With DFT-PBE, we obtain for W (tungsten) a N(E_F) of 0.418 states/eV per atom.
With PBE+D3(BJ), we obtain for Mo₂SeTe₃ (P3m1) a volume of 23.0 Å³/atom.